First-principles data

Task: estimate the DFT (r2SCAN) result for Sr2RhIr2 (space group Immm).
Answer: sizes of spin moments (with spin-orbit coupling, Rh) 0.38 μB